First-principles data

DFT-HSE06 run on ZnInGaO4 [R3m], interstitial Mg, ordered model, charge +2 finished: shortest Mg–O interatomic distance = 2.03 Å, spring constant for stretching between magnesium and the closest oxygen atom = 3.5 eV/Å², Mg–O distance (2nd to 3rd nearest O atoms) = 2.04 Å, k_stretch(Mg–O) for the 2nd–3rd closest O atoms to Mg = 3.2 eV/Å², 4th to 6th shortest Mg–O interatomic distance = 2.28 Å, radial spring constant between magnesium and the 4th to 6th closest oxygen atoms = -0.9 eV/Å²
DFT-r2SCAN run on rutile SnO2 [P42/mnm], Mg on Sn's site, charge -2 finished: separation between the magnesium atom and each of its 2 nearest oxygen atoms = 2.08 Å, k_stretch(Mg–O) for the 2 nearest O atoms = 2.3 eV/Å², 3rd to 6th shortest Mg–O interatomic distance = 2.09 Å, Mg–O stretching force constant for the 3rd to 6th nearest O atoms = 2.0 eV/Å²